Computed values

formula, case, theory, remark, "Zn 1s binding energy shift in the initial-state approximation, relative to the Zn mean in the pristine film [eV]", "Zn 1s binding energy shift without final-state effects, relative to the same atom in the absence of the defect [eV]"
low-density amorphous InGaZnO4 (4.75 g/cm³), "Zn atom (bonded to 4 O; 2.71 Å from the defect) at an O vacancy holding one H (charge -1; as H on metal; the missing O was bonded to 3 In; nearest metals In at 1.6 Å, In at 1.9 Å, In at 2.1 Å, Zn at 3.0 Å and Zn at 3.3 Å)", r²SCAN, "not checked against measurements; a learned potential made the glass; it may ionize in a larger cell; metals trap two of the electrons, and in HSE06 such forms are almost never as stable as charge +1; without the cell's charged background, about 0.2 eV higher per unit of positive charge; with the core hole its sign may differ", -0.29, -0.67